First-principles data

monoclinic Ba4WN4Cl2 (space group P2_1/m); r2SCAN+rVV10; W–N nearest-neighbor distance 1.86 Å; Ba–N nearest-neighbor distance 2.62 Å; Ba–Cl nearest-neighbor distance 3.09 Å
tetragonal CrSnIrO6 (space group P4_2nm); r2SCAN+U; Ir–O nearest-neighbor distance 1.94 Å; Cr–O nearest-neighbor distance 1.97 Å; Sn–O nearest-neighbor distance 2.04 Å
tetragonal Ti5S4 (space group I4/m); r2SCAN; Ti–S nearest-neighbor distance 2.46 Å
pyrochlore Tb2Sn2O7; r2SCAN; Sn–O nearest-neighbor distance 2.05 Å; Tb–O nearest-neighbor distance 2.26 Å
rhombohedral Ba6SnNb4O18 (space group R-3m); r2SCAN; Nb–O nearest-neighbor distance 1.84 Å; Sn–O nearest-neighbor distance 2.08 Å; Ba–O nearest-neighbor distance 2.71 Å
rhombohedral TlNdS2 (space group R-3m); r2SCAN+rVV10; Nd–S nearest-neighbor distance 2.85 Å; Tl–S nearest-neighbor distance 3.23 Å
SrHo2O4 (space group Pnma); r2SCAN; Ho–O nearest-neighbor distance 2.20 Å; Sr–O nearest-neighbor distance 2.60 Å
cubic Ag2Zn2F7 (space group Fd-3m); r2SCAN; Zn–F nearest-neighbor distance 2.02 Å; Ag–F nearest-neighbor distance 2.25 Å
monoclinic Sr3Y2UP6 (space group C2/m); r2SCAN+rVV10; U–P nearest-neighbor distance 2.69 Å; Y–P nearest-neighbor distance 2.85 Å; Sr–P nearest-neighbor distance 3.03 Å
hexagonal LaMg2ZnP3 (space group P6_3/mmc); r2SCAN; Zn–P nearest-neighbor distance 2.38 Å; Mg–P nearest-neighbor distance 2.53 Å; La–P nearest-neighbor distance 2.99 Å
rhombohedral GaAlSbAs (space group R3m); r2SCAN+rVV10; Al–As nearest-neighbor distance 2.45 Å; Ga–As nearest-neighbor distance 2.53 Å; Al–Sb nearest-neighbor distance 2.60 Å
NiAs-type CoS (space group P6_3/mmc); r2SCAN; Co–S nearest-neighbor distance 2.36 Å
monoclinic PdGeSe3 (space group C2/m); r2SCAN+rVV10; Ge–Se nearest-neighbor distance 2.37 Å; Pd–Se nearest-neighbor distance 2.45 Å
mayenite electride (Ca6Al7O16); r2SCAN; Al–O nearest-neighbor distance 1.73 Å; Ca–O nearest-neighbor distance 2.37 Å
monoclinic UB4O8 (space group C2/c); r2SCAN+U; B–O nearest-neighbor distance 1.44 Å; U–O nearest-neighbor distance 2.32 Å
tetragonal Sr4Zr3O10 (space group I4/mmm); r2SCAN; Zr–O nearest-neighbor distance 2.07 Å; Sr–O nearest-neighbor distance 2.40 Å